| crystal | space group | case | functional | remark | result | expt. |
|---|---|---|---|---|---|---|
| orthorhombic tridymite (SiO₂) | #20 | - | SCAN | doubtful: it includes the strain energy of another functional's geometry | formation energy per atom -3.1 eV atom⁻¹ | SiO2 (low quartz (α-quartz), P3121): formation enthalpy = -3.147 eV/atom (298 K) |
| Cu₃ZnO₄ | #65 | - | PBE | - | magnetic moment per atom 0.0 Bohr magnetons per atom | - |
| RePdAgIn | #216 | - | PBEsol | - | formation energy per atom 0.5 eV atom⁻¹ | - |
| YSc₂N₃ | #71 | - | PBEsol | - | frequency of the lowest Γ-point optical mode (negative values denote imaginary frequencies) 148.7 cm^-1 | - |
| phenacite-type Ge₃N₄ | - | - | r2SCAN+D3(BJ) | - | volume per atom 12 A^3/atom | - |
| CuInSe₂ | #194 | - | PBE | - | theoretical band gap 0.0 eV | CuInSe2 (chalcopyrite, I-42d): band gap = 1.02 eV (approximate) |
| B₂PN | - | two-dimensional crystal, uniaxial Δa/a0 = +1.6% at fixed transverse dimensions, with a the shortest lattice vector | HSE06 | - | ionization energy 5.7 eV | - |
| Ag₂VNbO₆ | #225 | - | HSE06 | - | theoretical band gap 1.4 eV | - |
| LiC | #71 | under biaxial strain of +1% in the (001) plane | PBE | - | frequency of the lowest Γ-point optical mode (negative values denote imaginary frequencies) 286.6 cm^-1 | - |
| Cd₂SnSe₂Te | #156 | under 1.5 GPa pressure | PET-MAD-S 1.6 (machine-learned potential) | - | volume per atom 25 A^3/atom | - |
| HfVO4 | R-3m | - | MACE-MPA-0 (machine-learned potential) | - | bulk modulus B0 260 GPa | - |
| Ti₂CoAl | #123 | - | MACE-MPA-0 (machine-learned potential) | - | formation energy per atom -0.3 eV atom⁻¹ | - |